Calculated properties

[r2SCAN+SOC] Pd4RhSc5 [No. 123], (101) face, 12.8 Å film (remark: doubtful: the k-mesh, or the interpolation on it, may be too coarse): density of states within about 0.2 eV of the Fermi level = 0.538 states/eV per atom
[HSE06] IrMg3Ca2 [No. 194], (10-10) face, 15.3 Å film: density of states within about 0.2 eV of the Fermi level = 0.504 states/eV per atom
[PBEsol] ScIrSn [P-62m], (10-10) surface, 13.0 Å film: density of states within about 0.2 eV of the Fermi level = 0.586 states/eV per atom
[r2SCAN+D3(BJ)+SOC] Au5In [P2/m], (110) surface, 11.4 Å film (remark: doubtful: the cells may differ in a second way, such as a distortion that only some of them made, so their differences needn't come from the stated change): density of states within about 0.2 eV of the Fermi level = 0.273 states/eV per atom
[LDA] Sc5Ag4In [P4/mmm], (110) surface, 9.6 Å film: density of states within about 0.2 eV of the Fermi level = 1.082 states/eV per atom
[GAM] Ga3NPSb [No. 8]: density of states within about 0.2 eV of the Fermi level = 0.112 states/eV per atom
[r2SCAN+SOC] platinum monoboride (PtB) [No. 164]: density of states within about 0.2 eV of the Fermi level = 0.086 states/eV per atom
[PBEsol] Y2N [No. 166]: density of states within about 0.2 eV of the Fermi level = 0.891 states/eV per atom, mean Fermi velocity = 2.751 10⁵ m/s
[rMS-RPBEl] Sn6Cu3AuCo2 [No. 149], (11-20) face, 10.6 Å film: density of states within about 0.2 eV of the Fermi level = 0.640 states/eV per atom
[HSE06] Sc3SnO [P4/mbm], (101) surface, 12.7 Å film: density of states within about 0.2 eV of the Fermi level = 0.541 states/eV per atom
[HSE06] Rh3MnZr4 [No. 123], (110) face, 11.4 Å film: density of states within about 0.2 eV of the Fermi level = 0.503 states/eV per atom, spin polarisation near the Fermi level = -0.19 %, largest spin moment on one atom = 3.981 μB
[HSEsol] PdPt8 [No. 139]: density of states within about 0.2 eV of the Fermi level = 1.378 states/eV per atom
[r2SCAN] CuGd [No. 221], (110) face, 9.7 Å film: density of states within about 0.2 eV of the Fermi level = 0.874 states/eV per atom, spin polarisation near the Fermi level = 11.60 %, largest spin moment on one atom = 7.253 μB
[PBEsol] Pd3V [No. 194], (0001) face, 4.4 Å film: density of states within about 0.2 eV of the Fermi level = 1.065 states/eV per atom, largest spin moment on one atom = 0.000 μB
[r2SCAN] CuAg2Mg, (100)-oriented slab, about 10 Å thick ({110} on the underlying tetragonal axes), with Pd for the outermost Ag (remark: doubtful): density of states within about 0.2 eV of the Fermi level = 0.290 states/eV per atom
[r2SCAN+SOC] Ti2SbTe2 [No. 166]: density of states within about 0.2 eV of the Fermi level = 0.617 states/eV per atom
[r2SCAN] MgZr6Bi2 [P-62m], (10-10) surface, 20.2 Å film: density of states within about 0.2 eV of the Fermi level = 0.830 states/eV per atom
[HSE06] Ti3AsSe3 [No. 176], (11-20) face, 9.8 Å film: density of states within about 0.2 eV of the Fermi level = 0.310 states/eV per atom
[HSE06] Sc5SiTe4 [No. 87]: density of states within about 0.2 eV of the Fermi level = 0.503 states/eV per atom
[r2SCAN+rVV10] Cu5Pd4 [No. 139], (110) face, 11.3 Å film: density of states within about 0.2 eV of the Fermi level = 0.537 states/eV per atom
[OFR2] InAuZr [No. 194], (11-20) face, 9.6 Å film: density of states within about 0.2 eV of the Fermi level = 0.597 states/eV per atom
[PBEsol] CuPdMg3 [No. 63], (100) face, 6.7 Å film (remark: doubtful): density of states within about 0.2 eV of the Fermi level = 0.367 states/eV per atom
[r2SCAN+SOC] GaRu2W [No. 123]: density of states within about 0.2 eV of the Fermi level = 0.589 states/eV per atom, mean Fermi velocity = 4.851 10⁵ m/s
[r2SCAN+D3(BJ)] CuZr8 [No. 139], (001) face, 8.4 Å film: density of states within about 0.2 eV of the Fermi level = 0.968 states/eV per atom